Computed values

| Formula | Symmetry | Case | Functional | Remark | Result |
|---|---|---|---|---|---|
| Ga2Al2SiO8 | C2/m | - | MACE-MPA-0 (machine-learned potential) | - | lowest optical phonon at the zone centre (negative if imaginary) 149.2 cm⁻¹ |
| Cs3Cl2Br | P-6m2 | - | PBE | - | static permittivity 6 |
| CuScNF | P3m1 | - | BLYP | - | mean electron mass 0.63 electron masses |
| Ti3Nb2C2N3 | Imm2 | -2.25% biaxial strain in the (001) plane | PBEsol | - | density of states within about 0.2 eV of the Fermi level 0.382 states/eV per atom; energy relative to the unstrained cell 19.98 meV/atom; mean in-plane stress, positive in tension -14.42 GPa |
| Ni3Pt | Pm-3m | keeping the Ni3Fe lattice | LDA | - | density of states within about 0.2 eV of the Fermi level 1.640 states/eV per atom; spin polarisation near the Fermi level -46.06 %; largest spin moment on one atom 0.507 μB |
| YPb2PS6 | Fm-3m | - | PET-MAD-S 1.6 (machine-learned potential) | - | lowest optical phonon at the zone centre (negative if imaginary) -167.2 cm⁻¹ |
| L10 AuCu | P4/mmm | (001) in-plane biaxial strain of -1% | PET-OMat-S (machine-learned potential) | without LO-TO splitting | top optical phonon 189 cm⁻¹ |
| CaSc2Sn2 | P4mm | at a pressure of 6 GPa | PBEsol | - | volume 29 Å³ per atom |
| TaVC2 | P-6m2 | +1% uniaxial deformation along [0001] | PBE | - | volume 10 Å³ per atom |
| CoAu2InP7 | P21/m | - | PBE | - | volume 19 Å³ per atom |
| RuCo3Si4 | R3 | biaxially strained by +2% in the (0001) plane, cell otherwise fixed | r²SCAN+rVV10 | - | density of states within about 0.2 eV of the Fermi level 0.448 states/eV per atom; spin polarisation near the Fermi level -36.27 %; largest spin moment on one atom 0.828 μB |
| AgAlO2 | P63/mmc | +1.5% biaxial strain in the (0001) plane | PBEsol | - | energy relative to the unstrained cell 5.037 meV/atom; mean in-plane stress, positive in tension 5.107 GPa |
| Cr2OSe | P-4m2 | magnetic moments reversed on every other (110) plane | PBE | doubtful: it includes the strain energy of another functional's geometry | energy relative to the ferromagnetic start -209.5 meV per Cr atom |
| Lu2Ni3Ge5 | Ibam | - | PBE | - | lattice constant a 9.745 Å; lattice constant b 11.44 Å; lattice constant c 5.845 Å |
| Na4CrPtF12 | R-3m | - | PBE | - | energy of formation -2.3 eV per atom |
| Au2Ga2Se3Te | P3m1 | - | LDA | - | density of states within about 0.2 eV of the Fermi level 0.369 states/eV per atom |